formula & space group & system & theory & remark & theoretical band gap [eV] \\
\hline
In3Al2AsSb4 & R3m & -1% biaxial strain in the (10-10) plane & r2SCAN0 & - & 1.1 \\
monoclinic Cs$_2$NaTaTeSe$_3$ & Cm & - & HSE06 & - & 2.5 \\
trigonal In$_5$AlP$_4$As$_2$ & P3m1 & +2.4% biaxial strain in the (0001) plane, other dimensions held & DD-RSH-CAM & - & 1.0 \\
trigonal VPtS$_3$Te & P3m1 & - & r2SCAN+rVV10 & - & 0.0 \\
Cs2AgInCl6 double perovskite & Fm-3m & on the lattice of Cs2AgBiCl6 & HSE06@PBE & - & 2.4 \\
rhombohedral BaSrLaRuO$_6$ & R3 & - & SCAN0 & not the ground state & 3.6 \\
AgGa4AlSe8 & P-42m & - & HSE06 & - & 1.5 \\
hexagonal BiCuO$_2$ & P6$_3$/mmc & - & TM & - & 0.4 \\
ScGaAlN3 & P3m1 & - & LDA & - & 1.2 \\
CaMgAu2Zn & F222 & - & r²SCAN & - & 0.0 \\
La2Pd2O5 & P42/m & - & HSE06 & - & 2.9 \\
SrCaHgF6 & Imm2 & - & HSE06 & - & 5.1 \\